First-principles data

1. Pb2MgSnS4 (#166): PET-OMAD-S (machine-learned potential) (remark: without LO-TO splitting) highest zone-center phonon frequency 283 cm⁻¹
2. Ba2ZrS2Te2 (#139): SevenNet-0 (machine-learned potential) (remark: without LO-TO splitting) highest zone-center phonon frequency 244 cm⁻¹
3. H8Mn3P2O12 (#14): CHGNet 0.3.0 (machine-learned potential) (remark: not the ground state; without LO-TO splitting) highest zone-center phonon frequency 2956 cm⁻¹
4. RbScTe2 (P63/mmc): r2SCAN (remark: without LO-TO splitting) highest zone-center phonon frequency 248 cm⁻¹
5. C7H6N4Se (P-1): rVV10 (remark: without LO-TO splitting) highest zone-center phonon frequency 3064 cm⁻¹
6. Hf4ScGaN2 (#187): PET-OMat-S (machine-learned potential) (remark: without LO-TO splitting) highest zone-center phonon frequency 508 cm⁻¹
7. Ba3Sc4O9 (#148): MACE-MPA-0 (machine-learned potential) (remark: without LO-TO splitting) highest zone-center phonon frequency 686 cm⁻¹
8. LiGe2 (#166): r2SCAN (remark: without LO-TO splitting) highest zone-center phonon frequency 386 cm⁻¹